TaNb2VIr4Ge4 (Pm) by r2SCAN meta-GGA => shear modulus 96 GPa, E-modulus 253 GPa
HfMo2O8 (hafnium molybdate) (C2/m) by HSE06 hybrid DFT => theoretical min. direct gap 4.50 eV
cristobalite-type boron arsenate (I-4), temperature: 300 by Boltzmann equation in PET-MAD, on a structure that the potential relaxed and DFT didn't => κC/(κP + κC) at 300 K (phonon BTE, ML potential) 0.22 %, 4-phonon scattering normalised by total scattering for heat-transporting modes at 300 K (phonon Boltzmann equation, MLFF) 9.9 %, κ-weighted median phonon MFP (MLIP, BTE, 300 K) 74.6 nm, lattice thermal conductivity along the a axis at 300 K from the Boltzmann transport equation with a machine learning interatomic potential 43.52 W/mK, lattice thermal conductivity along the b axis at 300 K from the Boltzmann transport equation with a machine-learning potential 43.52 W/mK, MLIP-based BTE lattice thermal conductivity along c at 300 K 36.27 W/mK
Mg2AuAlO4 (P2/m) by HSE06 hybrid DFT => theoretical min. direct gap 2.36 eV, theoretical band-gap energy (incl. SOC) 2.07 eV